Task: estimate the LAK on r²SCAN geometries result for an O atom (bonded to 2 Ga and 1 Zn; 3.65 Å from the defect) at interstitial H (charge +1; as a hydroxyl; nearest metals Ga at 2.4 Å, Zn at 2.5 Å, In at 2.6 Å, In at 2.8 Å and Zn at 3.4 Å) in amorphous In-Ga-Zn oxide (In:Ga:Zn = 1:4:1) (remark: such values missed their lab check; a learned potential made the glass).
Answer: quadrupole coupling C_Q of ¹⁷O 5.44 MHz

Task: estimate the r²SCAN result for an O atom (bonded to 2 In and 2 Zn at 1.96 to 2.42 Å) in In-Zn-O in the amorphous phase (In:Zn at. ratio 2:1) (defect-free, melt-quenched sample 7) (remark: such values missed their lab check; a learned potential made the glass).
Answer: quadrupole coupling C_Q of ¹⁷O -1.64 MHz and field-gradient asymmetry η 0.66

Task: estimate the HSE06 on r²SCAN geometries result for an O atom (bonded to 1 In and 2 Ga; 3.31 Å from the defect) at an O vacancy holding one H (charge -1; as H on metal; the missing O was bonded to 1 Ga and 2 Zn; nearest metals Zn at 1.6 Å, Ga at 1.6 Å, Zn at 2.6 Å, Zn at 2.7 Å and Zn at 3.4 Å) in amorphous 2:1:1 indium-gallium-zinc oxide (remark: such values missed their lab check; a learned potential made the glass; it may ionize in a larger cell; metals trap two of the electrons, and in HSE06 such forms are almost never as stable as charge +1).
Answer: quadrupole coupling C_Q of ¹⁷O 5.29 MHz

Task: estimate the r²SCAN result for an O atom (bonded to 2 Ga and 1 Zn; 3.16 Å from the defect) at an O vacancy holding two H (charge +2; as one H on metal and a hydroxyl; the missing O was bonded to 2 Ga and 1 Zn; nearest metals Ga at 1.9 Å, Ga at 1.9 Å, Ga at 3.5 Å, Zn at 3.8 Å and Ga at 3.8 Å) in Ga-Zn-O in the amorphous phase (Ga:Zn at. ratio 1:1) (remark: such values missed their lab check; a learned potential made the glass; includes a lasting rearrangement of the glass).
Answer: quadrupole coupling C_Q of ¹⁷O 6.52 MHz and field-gradient asymmetry η 0.43

Q: What does r²SCAN give for an O atom (bonded to 1 In and 2 Ga; 3.00 Å from the defect) at an O vacancy with one H 2.9 Å away (charge -1; as H on metal; the missing O was bonded to 1 Ga and 2 Zn; the metals nearest to the vacant site are Ga at 1.5 Å, Zn at 1.7 Å, Zn at 1.8 Å, Zn at 2.7 Å and Ga at 3.3 Å) in amorphous 1:3:6 indium-gallium-zinc oxide (remark: such values missed their lab check; a learned potential made the glass; metals trap two of the electrons, and in HSE06 such forms are almost never as stable as charge +1)?
A: The quadrupole coupling C_Q of ¹⁷O is 4.99 MHz and the field-gradient asymmetry η is 0.31.

Task: estimate the LAK on r²SCAN geometries result for an O atom (bonded to 3 Ga; 2.55 Å from the defect) at interstitial H (charge -1; as H on metal; nearest metals Ga at 1.6 Å, Ga at 1.6 Å, Ga at 2.9 Å, Ga at 3.0 Å and Ga at 3.3 Å) in amorphous Ga-Zn oxide (Ga:Zn = 5:1) (remark: such values missed their lab check; a learned potential made the glass; usually not the lowest form at this charge).
Answer: quadrupole coupling C_Q of ¹⁷O 6.11 MHz

Task: estimate the LAK on r²SCAN geometries result for an O atom (bonded to 2 In and 1 Ga; 2.80 Å from the defect) at an O vacancy holding one H (charge +1; as H on metal; the missing O was bonded to 3 In and 1 Zn; nearest metals In at 2.1 Å, In at 2.2 Å, Zn at 2.2 Å, In at 2.4 Å and Ga at 2.9 Å) in amorphous 3:1:1 indium-gallium-zinc oxide (remark: such values missed their lab check; a learned potential made the glass).
Answer: quadrupole coupling C_Q of ¹⁷O 5.52 MHz

Q: What does HSE06 on r²SCAN geometries give for an O atom (bonded to 2 In and 1 Ga; 2.52 Å from the defect) at interstitial H (charge +1; as a hydroxyl; nearest metals Ga at 2.6 Å, In at 2.7 Å, In at 2.8 Å, In at 2.8 Å and Ga at 3.1 Å) in amorphous In-Ga oxide (In:Ga = 2:1) (remark: such values missed their lab check; a learned potential made the glass)?
A: The quadrupole coupling C_Q of ¹⁷O is 5.43 MHz.

Q: What does HSE06 on r²SCAN geometries give for an O atom (bonded to 1 In, 1 Ga and 2 Zn; 2.82 Å from the defect) at interstitial H (charge +1; as a hydroxyl; nearest metals Zn at 2.4 Å, Ga at 2.5 Å, Zn at 2.5 Å, In at 2.9 Å and In at 3.1 Å) in amorphous 3:2:1 indium-gallium-zinc oxide (remark: such values missed their lab check; a learned potential made the glass)?
A: The quadrupole coupling C_Q of ¹⁷O is -3.19 MHz.

Q: What does HSE06 on r²SCAN geometries give for an O atom (bonded to 3 Ga at 1.85 to 1.96 Å) in In-Ga-O in the amorphous phase (In:Ga at. ratio 1:5) (defect-free, melt-quenched sample 5) (remark: such values missed their lab check; a learned potential made the glass)?
A: The quadrupole coupling C_Q of ¹⁷O is 6.73 MHz.

Q: What does r²SCAN give for an O atom (bonded to 1 In and 2 Ga; 3.97 Å from the defect) at an O vacancy holding one H (charge +1; as H on metal; the missing O was bonded to 1 In, 1 Ga and 2 Zn; nearest metals Zn at 1.9 Å, Zn at 2.0 Å, Ga at 2.1 Å, In at 2.4 Å and In at 3.3 Å) in amorphous 2:3:1 indium-gallium-zinc oxide (remark: such values missed their lab check; a learned potential made the glass)?
A: The quadrupole coupling C_Q of ¹⁷O is 4.72 MHz and the field-gradient asymmetry η is 0.43.

Q: What does r²SCAN give for an O atom (bonded to 3 In and 1 Zn at 2.11 to 2.20 Å) in In-Zn-O in the amorphous phase (In:Zn at. ratio 5:1) (defect-free, melt-quenched sample 4) (remark: such values missed their lab check; a learned potential made the glass)?
A: The quadrupole coupling C_Q of ¹⁷O is 2.20 MHz and the field-gradient asymmetry η is 0.29.

Q: What does HSE06 on r²SCAN geometries give for an O atom (bonded to 3 In at 2.06 to 2.12 Å) (the higher in coupling of 2 such) in amorphous 10:1:1 indium-gallium-zinc oxide (defect-free, melt-quenched sample 6) (remark: such values missed their lab check; a learned potential made the glass)?
A: The quadrupole coupling C_Q of ¹⁷O is 5.06 MHz.

Task: estimate the r²SCAN result for an O atom (bonded to 2 In, 1 Ga and 1 Zn; 3.16 Å from the defect) at an O vacancy holding two H (charge 0; as two H on metals; the missing O was bonded to 2 In, 1 Ga and 1 Zn; nearest metals Zn at 2.1 Å, Ga at 2.1 Å, In at 2.2 Å, In at 2.3 Å and In at 3.4 Å) in amorphous 5:1:3 indium-gallium-zinc oxide (remark: such values missed their lab check; a learned potential made the glass).
Answer: quadrupole coupling C_Q of ¹⁷O 3.57 MHz and field-gradient asymmetry η 0.67

Task: estimate the LAK on r²SCAN geometries result for an O atom (bonded to 1 In and 2 Zn; to 2 In and 2 Zn without the defect; 3.00 Å from the defect) at an O vacancy holding one H (charge +1; as H on metal; the missing O was bonded to 1 Ga and 3 Zn; nearest metals Zn at 1.8 Å, Zn at 2.0 Å, Zn at 2.3 Å, Ga at 2.9 Å and Zn at 3.4 Å) in amorphous 2:1:3 indium-gallium-zinc oxide (remark: such values missed their lab check; a learned potential made the glass).
Answer: quadrupole coupling C_Q of ¹⁷O 2.53 MHz

Task: estimate the r²SCAN result for an O atom (bonded to 1 Ga and 2 Zn; 2.68 Å from the defect) at an O vacancy (charge 0; the missing O was bonded to 4 Zn; nearest metals Zn at 1.5 Å, Zn at 1.7 Å, Zn at 2.4 Å, Zn at 2.9 Å and Zn at 3.0 Å) in Ga-Zn-O in the amorphous phase (Ga:Zn at. ratio 1:5) (remark: such values missed their lab check; a learned potential made the glass; includes a lasting rearrangement of the glass).
Answer: quadrupole coupling C_Q of ¹⁷O 5.05 MHz and field-gradient asymmetry η 0.31